Relaxed structures from a DFT study of these cases:
- a 2-atom Mn cluster on TiN(111), with a full layer of O in the places of the next N
- a single Mn adatom on TiN(111), with a full layer of O in the places of the next N
- a 3-atom Mn cluster on TiN(111), with a full layer of O in the places of the next N
- a 4-atom Mn cluster on TiN(111), with a full layer of O in the places of the next N
- a 5-atom Mn cluster on TiN(111), with a full layer of O in the places of the next N
- a 6-atom Mn cluster on TiN(111), with a full layer of O in the places of the next N

They can include metastable forms and reference structures, such as a clean host or a free molecule. Learned potentials proposed many of the starting structures, and made any amorphous part.

A slab (Mn5N36O24Ti48, net moment 4.7 μB), relaxed in PBEsol with the first 48 atoms held:
113
Lattice="10.3475 0 0 -5.1737 8.9612 0 0 0 27.7" pbc="T T F"
O 1.725 0 2
O 6.898 0 2
O -0.862 1.494 2
O 4.311 1.494 2
O 1.725 2.987 2
O 6.898 2.987 2
O -0.862 4.481 2
O 4.311 4.481 2
O -3.449 5.974 2
O 1.725 5.974 2
O -0.862 7.468 2
O 4.311 7.468 2
Ti 3.449 0 2.95
Ti 8.623 0 2.95
Ti 0.862 1.494 2.95
Ti 6.036 1.494 2.95
Ti -1.725 2.987 2.95
Ti 3.449 2.987 2.95
Ti 0.862 4.481 2.95
Ti 6.036 4.481 2.95
Ti -1.725 5.974 2.95
Ti 3.449 5.974 2.95
Ti -4.312 7.468 2.95
Ti 0.862 7.468 2.95
N 0 0 4.17
N 5.174 0 4.17
N 2.587 1.494 4.17
N 7.761 1.494 4.17
N 0 2.987 4.17
N 5.174 2.987 4.17
N -2.587 4.481 4.17
N 2.587 4.481 4.17
N 0 5.974 4.17
N 5.174 5.974 4.17
N -2.587 7.468 4.17
N 2.587 7.468 4.17
Ti 1.725 0 5.389
Ti 6.898 0 5.389
Ti -0.862 1.494 5.389
Ti 4.311 1.494 5.389
Ti 1.725 2.987 5.389
Ti 6.898 2.987 5.389
Ti -0.862 4.481 5.389
Ti 4.311 4.481 5.389
Ti -3.449 5.974 5.389
Ti 1.725 5.974 5.389
Ti -0.862 7.468 5.389
Ti 4.311 7.468 5.389
N 3.453 -0.001 6.607
N 0.871 1.498 6.595
N 6.029 1.492 6.607
N -1.729 2.994 6.604
N 3.455 2.991 6.607
N 0.867 4.485 6.607
N 6.032 4.477 6.604
N -1.72 5.975 6.604
N 3.448 5.97 6.607
N -4.312 7.47 6.6
N 0.856 7.463 6.608
N 3.441 8.955 6.596
Ti -0.01 0.017 7.798
Ti 2.597 1.497 7.817
Ti 7.762 1.492 7.798
Ti -0.001 2.985 7.802
Ti 5.179 2.984 7.84
Ti 7.75 4.497 7.829
Ti -0.001 5.968 7.841
Ti 5.181 5.976 7.816
Ti -2.592 7.461 7.819
Ti 2.576 7.456 7.817
Ti 2.589 4.472 7.86
Ti 0.003 8.953 7.856
N 1.734 0.012 9.012
N -0.859 1.488 8.987
N 1.753 2.992 9.032
N 6.88 2.993 9.031
N -0.86 4.498 9.032
N -3.445 5.967 9.014
N 4.295 7.465 9.011
N 1.705 8.939 9.032
N 4.314 1.504 9.052
N 4.31 4.467 9.052
N 1.715 5.979 9.054
N -0.849 7.459 9.053
Ti 8.57 0.008 10.136
Ti 0.889 1.54 10.133
Ti 8.627 2.972 10.083
Ti 6.049 7.439 10.115
Ti 3.501 0.005 10.223
Ti 6.025 1.46 10.228
Ti 0.903 4.479 10.22
Ti 5.991 4.543 10.213
Ti 3.422 5.935 10.231
Ti -1.753 6.038 10.216
Ti 3.472 2.963 10.302
Ti 0.871 7.436 10.302
O -0.021 0.037 11.243
O 2.59 4.468 11.244
O 0.01 8.953 11.243
O 2.534 1.412 11.344
O 7.76 4.473 11.331
O 5.136 6.072 11.343
O -2.642 7.535 11.341
O 2.69 7.478 11.347
O 7.81 1.508 11.352
O -0.041 2.942 11.364
O 5.284 2.992 11.372
O -0.067 5.864 11.382
Mn 6.997 3.02 12.587
Mn -0.929 4.379 12.593
Mn 4.394 7.568 12.602
Mn -3.533 8.891 12.574
Mn -0.865 1.585 12.781

A slab (Mn5N36O24Ti48, net moment 5.6 μB), relaxed in RPBE with the first 48 atoms held:
113
Lattice="10.3475 0 0 -5.1737 8.9612 0 0 0 27.7" pbc="T T F"
O 1.725 0 2
O 6.898 0 2
O -0.862 1.494 2
O 4.311 1.494 2
O 1.725 2.987 2
O 6.898 2.987 2
O -0.862 4.481 2
O 4.311 4.481 2
O -3.449 5.974 2
O 1.725 5.974 2
O -0.862 7.468 2
O 4.311 7.468 2
Ti 3.449 0 2.95
Ti 8.623 0 2.95
Ti 0.862 1.494 2.95
Ti 6.036 1.494 2.95
Ti -1.725 2.987 2.95
Ti 3.449 2.987 2.95
Ti 0.862 4.481 2.95
Ti 6.036 4.481 2.95
Ti -1.725 5.974 2.95
Ti 3.449 5.974 2.95
Ti -4.312 7.468 2.95
Ti 0.862 7.468 2.95
N 0 0 4.17
N 5.174 0 4.17
N 2.587 1.494 4.17
N 7.761 1.494 4.17
N 0 2.987 4.17
N 5.174 2.987 4.17
N -2.587 4.481 4.17
N 2.587 4.481 4.17
N 0 5.974 4.17
N 5.174 5.974 4.17
N -2.587 7.468 4.17
N 2.587 7.468 4.17
Ti 1.725 0 5.389
Ti 6.898 0 5.389
Ti -0.862 1.494 5.389
Ti 4.311 1.494 5.389
Ti 1.725 2.987 5.389
Ti 6.898 2.987 5.389
Ti -0.862 4.481 5.389
Ti 4.311 4.481 5.389
Ti -3.449 5.974 5.389
Ti 1.725 5.974 5.389
Ti -0.862 7.468 5.389
Ti 4.311 7.468 5.389
N 3.444 0.007 6.646
N 8.631 0.002 6.647
N 0.864 1.496 6.648
N 6.033 1.502 6.646
N -1.722 2.984 6.649
N 0.86 4.476 6.648
N 6.034 4.481 6.648
N -1.73 5.968 6.647
N 3.454 5.974 6.648
N -4.31 7.464 6.649
N 0.863 7.466 6.639
N 3.446 2.992 6.651
Ti 2.585 1.503 7.903
Ti 7.748 1.486 7.887
Ti 0 2.983 7.921
Ti 5.166 2.993 7.902
Ti 2.582 4.489 7.906
Ti 7.753 4.464 7.907
Ti -0.001 5.978 7.874
Ti 5.177 5.972 7.921
Ti -2.574 7.474 7.888
Ti 2.584 7.47 7.874
Ti -5.156 8.96 7.907
Ti 0.004 8.954 7.866
N 6.911 0.009 9.105
N 4.302 1.51 9.127
N -0.87 4.462 9.139
N 1.724 5.976 9.126
N -0.876 7.461 9.105
N 4.332 7.465 9.138
N 1.718 0 9.152
N -0.849 1.497 9.154
N 1.714 2.983 9.15
N 6.902 2.992 9.152
N 4.32 4.488 9.15
N 6.889 5.964 9.154
Ti 0.849 7.49 10.213
Ti 3.433 0.005 10.286
Ti 8.686 0.006 10.307
Ti 6.04 1.51 10.285
Ti 3.412 3.051 10.344
Ti 0.85 4.448 10.339
Ti -1.761 5.923 10.306
Ti 3.484 5.969 10.34
Ti 0.881 1.497 10.433
Ti 8.623 2.973 10.422
Ti 6.024 4.467 10.433
Ti -4.298 7.461 10.421
O 0 2.988 11.405
O 7.76 4.467 11.401
O 5.173 5.975 11.405
O -5.162 8.955 11.401
O 7.724 1.405 11.507
O 2.666 1.503 11.51
O 5.126 2.923 11.51
O 2.513 4.609 11.543
O 0.002 6.022 11.51
O -2.492 7.455 11.507
O 2.545 7.49 11.51
O 0.007 8.95 11.498
Mn 4.252 1.597 12.906
Mn 1.631 6.137 12.904
Mn -0.941 7.299 12.9
Mn 1.908 8.944 12.899
Mn 0.078 8.826 14.696

A slab (Mn5N36O24Ti48, net moment 5.4 μB), relaxed in PBEsol with the first 48 atoms held:
113
Lattice="10.3475 0 0 -5.1737 8.9612 0 0 0 27.7" pbc="T T F"
O 1.725 0 2
O 6.898 0 2
O -0.862 1.494 2
O 4.311 1.494 2
O 1.725 2.987 2
O 6.898 2.987 2
O -0.862 4.481 2
O 4.311 4.481 2
O -3.449 5.974 2
O 1.725 5.974 2
O -0.862 7.468 2
O 4.311 7.468 2
Ti 3.449 0 2.95
Ti 8.623 0 2.95
Ti 0.862 1.494 2.95
Ti 6.036 1.494 2.95
Ti -1.725 2.987 2.95
Ti 3.449 2.987 2.95
Ti 0.862 4.481 2.95
Ti 6.036 4.481 2.95
Ti -1.725 5.974 2.95
Ti 3.449 5.974 2.95
Ti -4.312 7.468 2.95
Ti 0.862 7.468 2.95
N 0 0 4.17
N 5.174 0 4.17
N 2.587 1.494 4.17
N 7.761 1.494 4.17
N 0 2.987 4.17
N 5.174 2.987 4.17
N -2.587 4.481 4.17
N 2.587 4.481 4.17
N 0 5.974 4.17
N 5.174 5.974 4.17
N -2.587 7.468 4.17
N 2.587 7.468 4.17
Ti 1.725 0 5.389
Ti 6.898 0 5.389
Ti -0.862 1.494 5.389
Ti 4.311 1.494 5.389
Ti 1.725 2.987 5.389
Ti 6.898 2.987 5.389
Ti -0.862 4.481 5.389
Ti 4.311 4.481 5.389
Ti -3.449 5.974 5.389
Ti 1.725 5.974 5.389
Ti -0.862 7.468 5.389
Ti 4.311 7.468 5.389
N 3.443 0.008 6.6
N 8.632 0.002 6.601
N 0.863 1.496 6.602
N 6.033 1.503 6.6
N -1.721 2.984 6.604
N 3.447 2.992 6.606
N 0.861 4.475 6.603
N 6.033 4.481 6.602
N -1.731 5.967 6.601
N 3.455 5.973 6.603
N 0.863 7.466 6.593
N 6.037 7.463 6.604
Ti 0.018 0.001 7.833
Ti 2.582 1.505 7.828
Ti 7.751 1.488 7.811
Ti 0.001 2.98 7.841
Ti 5.167 2.998 7.828
Ti 2.581 4.491 7.837
Ti 7.751 4.465 7.832
Ti -0.002 5.976 7.794
Ti 5.179 5.97 7.841
Ti -2.577 7.473 7.811
Ti 2.586 7.47 7.794
Ti 0.003 8.957 7.789
N 1.715 0 9.041
N 6.915 0.011 8.995
N -0.846 1.498 9.047
N 4.301 1.513 9.019
N 1.714 2.984 9.046
N 6.903 2.995 9.041
N -0.869 4.461 9.033
N 4.319 4.488 9.046
N 1.726 5.972 9.015
N 6.887 5.962 9.047
N -0.879 7.459 8.996
N 4.331 7.464 9.033
Ti 3.423 0.004 10.143
Ti 6.046 1.518 10.143
Ti 0.854 7.482 10.057
Ti 8.691 0.009 10.181
Ti 3.414 3.048 10.215
Ti 0.853 4.441 10.216
Ti -1.766 5.92 10.181
Ti 3.489 5.963 10.216
Ti 0.882 1.497 10.295
Ti 8.621 2.968 10.28
Ti 6.022 4.465 10.295
Ti -4.294 7.46 10.28
O -0.001 2.988 11.235
O 7.76 4.469 11.23
O 5.174 5.976 11.235
O -5.163 8.955 11.23
O 7.719 1.403 11.339
O 2.67 1.497 11.343
O 5.129 2.917 11.343
O -0.002 6.016 11.33
O -2.488 7.458 11.339
O 2.552 7.49 11.329
O 0.008 8.947 11.296
O 2.501 4.629 11.365
Mn 4.287 1.536 12.627
Mn -0.887 7.358 12.601
Mn 1.833 8.928 12.601
Mn 1.556 6.267 12.669
Mn 0.114 8.764 14.292

A slab (Mn6N36O24Ti48, net moment 0.2 μB), relaxed in r2SCAN+rVV10 with the first 48 atoms held:
114
Lattice="10.3475 0 0 -5.1737 8.9612 0 0 0 27.7" pbc="T T F"
O 1.725 0 2
O 6.898 0 2
O -0.862 1.494 2
O 4.311 1.494 2
O 1.725 2.987 2
O 6.898 2.987 2
O -0.862 4.481 2
O 4.311 4.481 2
O -3.449 5.974 2
O 1.725 5.974 2
O -0.862 7.468 2
O 4.311 7.468 2
Ti 3.449 0 2.95
Ti 8.623 0 2.95
Ti 0.862 1.494 2.95
Ti 6.036 1.494 2.95
Ti -1.725 2.987 2.95
Ti 3.449 2.987 2.95
Ti 0.862 4.481 2.95
Ti 6.036 4.481 2.95
Ti -1.725 5.974 2.95
Ti 3.449 5.974 2.95
Ti -4.312 7.468 2.95
Ti 0.862 7.468 2.95
N 0 0 4.17
N 5.174 0 4.17
N 2.587 1.494 4.17
N 7.761 1.494 4.17
N 0 2.987 4.17
N 5.174 2.987 4.17
N -2.587 4.481 4.17
N 2.587 4.481 4.17
N 0 5.974 4.17
N 5.174 5.974 4.17
N -2.587 7.468 4.17
N 2.587 7.468 4.17
Ti 1.725 0 5.389
Ti 6.898 0 5.389
Ti -0.862 1.494 5.389
Ti 4.311 1.494 5.389
Ti 1.725 2.987 5.389
Ti 6.898 2.987 5.389
Ti -0.862 4.481 5.389
Ti 4.311 4.481 5.389
Ti -3.449 5.974 5.389
Ti 1.725 5.974 5.389
Ti -0.862 7.468 5.389
Ti 4.311 7.468 5.389
N 3.452 0.004 6.621
N 0.867 1.492 6.615
N 6.031 1.49 6.62
N 3.452 2.984 6.619
N 8.621 2.984 6.603
N 0.875 4.487 6.616
N 6.032 4.484 6.615
N -1.725 5.988 6.616
N 3.451 5.979 6.621
N 0.865 7.473 6.621
N 6.032 7.469 6.619
N 3.448 8.955 6.62
Ti 7.759 1.491 7.824
Ti -0.013 3 7.82
Ti -2.569 4.475 7.82
Ti -0.003 5.968 7.829
Ti 0.006 0.009 7.861
Ti 2.583 1.49 7.856
Ti 5.179 2.997 7.861
Ti 2.616 4.479 7.859
Ti 5.172 5.969 7.856
Ti -2.603 7.492 7.859
Ti 2.585 7.461 7.884
Ti -0.005 8.956 7.884
N 9.477 1.489 9.046
N 6.898 2.978 9.046
N -0.855 4.493 9.025
N 4.308 1.48 9.091
N 1.748 2.988 9.051
N 4.296 4.496 9.077
N -3.46 5.995 9.051
N 1.737 5.988 9.083
N -0.857 7.485 9.083
N 4.301 7.458 9.091
N 1.716 8.946 9.07
N -3.429 8.955 9.077
Ti -1.718 2.999 10.136
Ti 0.888 1.476 10.174
Ti 0.885 4.503 10.163
Ti 6.008 4.495 10.175
Ti -1.717 6.005 10.163
Ti 6.039 1.44 10.258
Ti 3.526 2.984 10.273
Ti 3.47 5.958 10.35
Ti 0.87 7.481 10.338
Ti 5.995 7.533 10.273
Ti 3.401 8.936 10.259
Ti 3.425 0.01 10.35
O 2.585 7.462 11.291
O -0.004 8.957 11.291
O -0.046 0.083 11.379
O 2.526 1.59 11.404
O 7.804 1.569 11.438
O -0.026 3.003 11.359
O 5.269 2.989 11.379
O 2.542 4.396 11.382
O -2.56 4.466 11.359
O -0.032 5.918 11.361
O 5.288 5.969 11.404
O -2.637 7.386 11.382
Mn -0.77 1.44 12.741
Mn 1.666 3.01 12.71
Mn 6.806 3.04 12.742
Mn -3.4 5.935 12.71
Mn -0.677 4.801 12.858
Mn -1.64 3.133 14.604

A slab (Mn6N36O24Ti48, net moment 0.6 μB), relaxed in r2SCAN+rVV10 with the first 48 atoms held:
114
Lattice="10.3475 0 0 -5.1737 8.9612 0 0 0 27.7" pbc="T T F"
O 1.725 0 2
O 6.898 0 2
O -0.862 1.494 2
O 4.311 1.494 2
O 1.725 2.987 2
O 6.898 2.987 2
O -0.862 4.481 2
O 4.311 4.481 2
O -3.449 5.974 2
O 1.725 5.974 2
O -0.862 7.468 2
O 4.311 7.468 2
Ti 3.449 0 2.95
Ti 8.623 0 2.95
Ti 0.862 1.494 2.95
Ti 6.036 1.494 2.95
Ti -1.725 2.987 2.95
Ti 3.449 2.987 2.95
Ti 0.862 4.481 2.95
Ti 6.036 4.481 2.95
Ti -1.725 5.974 2.95
Ti 3.449 5.974 2.95
Ti -4.312 7.468 2.95
Ti 0.862 7.468 2.95
N 0 0 4.17
N 5.174 0 4.17
N 2.587 1.494 4.17
N 7.761 1.494 4.17
N 0 2.987 4.17
N 5.174 2.987 4.17
N -2.587 4.481 4.17
N 2.587 4.481 4.17
N 0 5.974 4.17
N 5.174 5.974 4.17
N -2.587 7.468 4.17
N 2.587 7.468 4.17
Ti 1.725 0 5.389
Ti 6.898 0 5.389
Ti -0.862 1.494 5.389
Ti 4.311 1.494 5.389
Ti 1.725 2.987 5.389
Ti 6.898 2.987 5.389
Ti -0.862 4.481 5.389
Ti 4.311 4.481 5.389
Ti -3.449 5.974 5.389
Ti 1.725 5.974 5.389
Ti -0.862 7.468 5.389
Ti 4.311 7.468 5.389
N 3.449 0.007 6.622
N 0.864 1.49 6.624
N 6.034 1.493 6.624
N 3.449 2.983 6.62
N 8.617 2.974 6.614
N 0.874 4.477 6.614
N 6.036 4.476 6.618
N -1.728 5.983 6.607
N 3.452 5.98 6.621
N 0.864 7.473 6.622
N 6.031 7.472 6.622
N 3.451 8.957 6.622
Ti -0.009 2.996 7.828
Ti -2.566 4.487 7.826
Ti -0.005 5.96 7.817
Ti -2.591 7.481 7.835
Ti 10.342 0.005 7.892
Ti 2.585 1.499 7.875
Ti 7.749 1.471 7.861
Ti 5.165 2.989 7.865
Ti 2.611 4.482 7.855
Ti 5.182 5.964 7.855
Ti 2.581 7.472 7.867
Ti -0.003 8.96 7.883
N -0.867 4.469 9.015
N -3.453 5.988 9.048
N 1.719 0.01 9.076
N 6.918 0.001 9.083
N 4.302 1.495 9.085
N 9.473 1.472 9.074
N 1.736 2.983 9.076
N 6.9 2.966 9.063
N 4.308 4.48 9.056
N 1.747 5.979 9.055
N -0.877 7.486 9.06
N 4.307 7.478 9.096
Ti 0.846 4.484 10.127
Ti -1.717 5.965 10.121
Ti -1.691 2.955 10.186
Ti 6.006 4.477 10.177
Ti 0.88 7.493 10.195
Ti 3.395 0.064 10.284
Ti 6.001 1.423 10.274
Ti 0.833 1.466 10.267
Ti 3.526 2.992 10.268
Ti 3.532 5.972 10.26
Ti -4.327 7.517 10.268
Ti 3.418 8.957 10.357
O -0.004 0.007 11.301
O -2.547 4.491 11.35
O 2.53 1.6 11.434
O 7.714 1.57 11.396
O 5.269 2.99 11.398
O -0.018 3.077 11.444
O 2.551 4.505 11.403
O -0.007 5.944 11.373
O 5.292 5.965 11.411
O -2.56 7.403 11.447
O 2.533 7.367 11.414
O -0.068 8.853 11.422
Mn 1.72 3.044 12.708
Mn 6.904 3.005 12.702
Mn 6.894 5.905 12.741
Mn 1.758 5.961 12.745
Mn -0.858 7.409 12.721
Mn -0.808 4.452 12.924

A slab (Mn6N36O24Ti48, net moment 0.1 μB), relaxed in r2SCAN+rVV10 with the first 48 atoms held:
114
Lattice="10.3475 0 0 -5.1737 8.9612 0 0 0 27.7" pbc="T T F"
O 1.725 0 2
O 6.898 0 2
O -0.862 1.494 2
O 4.311 1.494 2
O 1.725 2.987 2
O 6.898 2.987 2
O -0.862 4.481 2
O 4.311 4.481 2
O -3.449 5.974 2
O 1.725 5.974 2
O -0.862 7.468 2
O 4.311 7.468 2
Ti 3.449 0 2.95
Ti 8.623 0 2.95
Ti 0.862 1.494 2.95
Ti 6.036 1.494 2.95
Ti -1.725 2.987 2.95
Ti 3.449 2.987 2.95
Ti 0.862 4.481 2.95
Ti 6.036 4.481 2.95
Ti -1.725 5.974 2.95
Ti 3.449 5.974 2.95
Ti -4.312 7.468 2.95
Ti 0.862 7.468 2.95
N 0 0 4.17
N 5.174 0 4.17
N 2.587 1.494 4.17
N 7.761 1.494 4.17
N 0 2.987 4.17
N 5.174 2.987 4.17
N -2.587 4.481 4.17
N 2.587 4.481 4.17
N 0 5.974 4.17
N 5.174 5.974 4.17
N -2.587 7.468 4.17
N 2.587 7.468 4.17
Ti 1.725 0 5.389
Ti 6.898 0 5.389
Ti -0.862 1.494 5.389
Ti 4.311 1.494 5.389
Ti 1.725 2.987 5.389
Ti 6.898 2.987 5.389
Ti -0.862 4.481 5.389
Ti 4.311 4.481 5.389
Ti -3.449 5.974 5.389
Ti 1.725 5.974 5.389
Ti -0.862 7.468 5.389
Ti 4.311 7.468 5.389
N 3.451 0.003 6.62
N 0.866 1.491 6.615
N 6.029 1.489 6.619
N 3.45 2.983 6.621
N 8.62 2.982 6.603
N 0.872 4.484 6.614
N 6.032 4.482 6.615
N -1.726 5.985 6.614
N 3.451 5.977 6.62
N 0.865 7.472 6.62
N 6.032 7.466 6.62
N 3.449 8.953 6.619
Ti 7.758 1.489 7.823
Ti -0.012 2.995 7.817
Ti -2.574 4.474 7.817
Ti -0.004 5.967 7.829
Ti 0.006 0.008 7.861
Ti 2.581 1.487 7.856
Ti 5.178 2.996 7.861
Ti 2.61 4.48 7.857
Ti 5.171 5.966 7.856
Ti -2.599 7.487 7.857
Ti 2.584 7.458 7.882
Ti -0.007 8.954 7.882
N 9.476 1.488 9.047
N 1.747 2.987 9.049
N 6.898 2.976 9.047
N -0.857 4.491 9.024
N -3.461 5.994 9.049
N 4.308 1.478 9.089
N 4.297 4.494 9.076
N 1.737 5.986 9.083
N -0.858 7.485 9.083
N 4.3 7.457 9.089
N 1.715 8.945 9.07
N -3.43 8.956 9.076
Ti -1.719 2.997 10.137
Ti 0.884 1.475 10.175
Ti 0.886 4.499 10.163
Ti 6.009 4.491 10.175
Ti -1.721 6.004 10.163
Ti 3.426 0.008 10.348
Ti 6.034 1.439 10.255
Ti 3.523 2.985 10.268
Ti 3.468 5.957 10.347
Ti 0.866 7.475 10.335
Ti 5.997 7.53 10.267
Ti 3.402 8.932 10.256
O 2.584 7.464 11.293
O -0.002 8.957 11.293
O -0.045 0.082 11.382
O 2.527 1.588 11.403
O 7.802 1.566 11.439
O -0.025 3.005 11.366
O 5.267 2.989 11.382
O 2.542 4.397 11.385
O -2.559 4.467 11.366
O -0.034 5.916 11.36
O 5.286 5.969 11.403
O -2.637 7.387 11.385
Mn -0.778 1.426 12.743
Mn 1.671 3.005 12.71
Mn 6.798 3.026 12.743
Mn -3.407 5.937 12.71
Mn -0.685 4.788 12.844
Mn -1.647 3.121 14.59

A slab (Mn6N36O24Ti48, net moment 0.1 μB), relaxed in r2SCAN+rVV10 with the first 48 atoms held:
114
Lattice="10.3475 0 0 -5.1737 8.9612 0 0 0 27.7" pbc="T T F"
O 1.725 0 2
O 6.898 0 2
O -0.862 1.494 2
O 4.311 1.494 2
O 1.725 2.987 2
O 6.898 2.987 2
O -0.862 4.481 2
O 4.311 4.481 2
O -3.449 5.974 2
O 1.725 5.974 2
O -0.862 7.468 2
O 4.311 7.468 2
Ti 3.449 0 2.95
Ti 8.623 0 2.95
Ti 0.862 1.494 2.95
Ti 6.036 1.494 2.95
Ti -1.725 2.987 2.95
Ti 3.449 2.987 2.95
Ti 0.862 4.481 2.95
Ti 6.036 4.481 2.95
Ti -1.725 5.974 2.95
Ti 3.449 5.974 2.95
Ti -4.312 7.468 2.95
Ti 0.862 7.468 2.95
N 0 0 4.17
N 5.174 0 4.17
N 2.587 1.494 4.17
N 7.761 1.494 4.17
N 0 2.987 4.17
N 5.174 2.987 4.17
N -2.587 4.481 4.17
N 2.587 4.481 4.17
N 0 5.974 4.17
N 5.174 5.974 4.17
N -2.587 7.468 4.17
N 2.587 7.468 4.17
Ti 1.725 0 5.389
Ti 6.898 0 5.389
Ti -0.862 1.494 5.389
Ti 4.311 1.494 5.389
Ti 1.725 2.987 5.389
Ti 6.898 2.987 5.389
Ti -0.862 4.481 5.389
Ti 4.311 4.481 5.389
Ti -3.449 5.974 5.389
Ti 1.725 5.974 5.389
Ti -0.862 7.468 5.389
Ti 4.311 7.468 5.389
N 0.873 1.491 6.608
N 6.03 1.497 6.618
N -1.732 2.999 6.607
N 3.449 2.987 6.619
N 0.862 4.487 6.618
N 6.029 4.481 6.62
N -1.723 5.98 6.62
N 3.452 5.967 6.623
N -4.307 7.459 6.623
N 0.861 7.467 6.619
N -1.722 8.955 6.623
N 3.445 8.95 6.609
Ti -0.004 0.006 7.815
Ti 2.601 1.487 7.846
Ti 7.774 1.484 7.815
Ti 0 2.97 7.815
Ti -2.603 4.509 7.848
Ti 2.583 7.45 7.846
Ti 5.179 0.005 7.856
Ti 5.162 2.99 7.879
Ti 2.579 4.476 7.856
Ti 0.001 5.984 7.88
Ti 5.179 5.97 7.88
Ti -2.588 7.46 7.879
N -0.862 1.491 8.992
N 6.879 3.007 9.049
N -0.871 4.507 9.05
N 6.898 0 9.063
N 4.307 1.497 9.072
N 1.723 2.987 9.063
N 4.312 4.478 9.102
N -3.436 5.949 9.104
N 1.723 5.979 9.072
N 4.304 7.447 9.061
N -0.862 7.466 9.101
N -3.43 8.956 9.062
Ti 8.657 0.02 10.144
Ti 0.827 1.473 10.144
Ti 8.615 2.998 10.1
Ti 6.005 1.527 10.237
Ti 0.847 4.524 10.238
Ti 6.051 7.438 10.202
Ti 3.53 0.007 10.269
Ti 3.486 2.992 10.287
Ti 3.402 5.907 10.268
Ti 0.837 7.438 10.285
Ti 6.039 4.499 10.351
Ti -1.743 5.983 10.351
O 5.179 2.977 11.295
O 0.005 5.964 11.295
O 5.185 8.938 11.344
O 5.325 0.02 11.424
O 2.509 1.503 11.412
O 7.798 1.521 11.352
O -0.044 2.968 11.352
O -2.521 4.366 11.407
O 2.491 4.357 11.424
O 5.114 6.055 11.42
O 2.616 7.539 11.411
O -2.628 7.558 11.419
Mn 7.11 0.119 12.731
Mn 1.511 2.86 12.733
Mn -3.409 8.937 12.749
Mn 8.682 2.883 12.786
Mn 4.309 7.419 12.75
Mn 9.928 0.725 14.133

A slab (Mn6N36O24Ti48, net moment 0.8 μB), relaxed in RPBE with the first 48 atoms held:
114
Lattice="10.3475 0 0 -5.1737 8.9612 0 0 0 27.7" pbc="T T F"
O 1.725 0 2
O 6.898 0 2
O -0.862 1.494 2
O 4.311 1.494 2
O 1.725 2.987 2
O 6.898 2.987 2
O -0.862 4.481 2
O 4.311 4.481 2
O -3.449 5.974 2
O 1.725 5.974 2
O -0.862 7.468 2
O 4.311 7.468 2
Ti 3.449 0 2.95
Ti 8.623 0 2.95
Ti 0.862 1.494 2.95
Ti 6.036 1.494 2.95
Ti -1.725 2.987 2.95
Ti 3.449 2.987 2.95
Ti 0.862 4.481 2.95
Ti 6.036 4.481 2.95
Ti -1.725 5.974 2.95
Ti 3.449 5.974 2.95
Ti -4.312 7.468 2.95
Ti 0.862 7.468 2.95
N 0 0 4.17
N 5.174 0 4.17
N 2.587 1.494 4.17
N 7.761 1.494 4.17
N 0 2.987 4.17
N 5.174 2.987 4.17
N -2.587 4.481 4.17
N 2.587 4.481 4.17
N 0 5.974 4.17
N 5.174 5.974 4.17
N -2.587 7.468 4.17
N 2.587 7.468 4.17
Ti 1.725 0 5.389
Ti 6.898 0 5.389
Ti -0.862 1.494 5.389
Ti 4.311 1.494 5.389
Ti 1.725 2.987 5.389
Ti 6.898 2.987 5.389
Ti -0.862 4.481 5.389
Ti 4.311 4.481 5.389
Ti -3.449 5.974 5.389
Ti 1.725 5.974 5.389
Ti -0.862 7.468 5.389
Ti 4.311 7.468 5.389
N 8.619 2.976 6.645
N 0.872 4.478 6.646
N 6.033 4.476 6.649
N -1.727 5.982 6.639
N 3.449 0.008 6.654
N 0.865 1.489 6.656
N 6.034 1.493 6.656
N 3.449 2.984 6.651
N 3.451 5.98 6.653
N 0.865 7.475 6.653
N 6.031 7.472 6.653
N 3.451 8.958 6.653
Ti 5.168 0.001 7.931
Ti 10.34 0.004 7.942
Ti 2.584 1.502 7.928
Ti 7.75 1.473 7.91
Ti -0.005 2.991 7.875
Ti 5.165 2.984 7.914
Ti -2.573 4.486 7.874
Ti 2.608 4.482 7.906
Ti -0.001 5.966 7.868
Ti 5.183 5.968 7.905
Ti -2.593 7.481 7.883
Ti 2.584 7.472 7.914
N 9.476 1.474 9.148
N 6.899 2.966 9.135
N -0.865 4.471 9.085
N 4.306 4.481 9.133
N -3.455 5.987 9.117
N 1.745 5.979 9.129
N -0.875 7.487 9.13
N 1.72 0.008 9.155
N 6.914 0.003 9.158
N 4.303 1.494 9.162
N 1.736 2.983 9.15
N 4.308 7.476 9.171
Ti 0.848 4.479 10.23
Ti -1.723 5.973 10.216
Ti -1.695 2.955 10.283
Ti 6.007 4.478 10.275
Ti 0.879 7.492 10.294
Ti 3.411 0.053 10.383
Ti 6.008 1.442 10.373
Ti 0.841 1.47 10.366
Ti 3.513 2.985 10.366
Ti 3.514 5.98 10.359
Ti -4.329 7.503 10.368
Ti 3.427 8.957 10.448
O -0.004 0.006 11.421
O -2.561 4.49 11.425
O 7.719 1.567 11.529
O 5.269 2.993 11.527
O 2.558 4.509 11.535
O -0.011 5.948 11.454
O 5.292 5.963 11.537
O 2.533 7.373 11.543
O 2.529 1.598 11.565
O -0.026 3.07 11.56
O -2.559 7.408 11.58
O -0.066 8.848 11.551
Mn 6.951 3.049 12.864
Mn 1.69 3.08 12.868
Mn 6.936 5.852 12.912
Mn 1.698 5.957 12.923
Mn -0.843 7.328 12.886
Mn -0.774 4.437 13.235
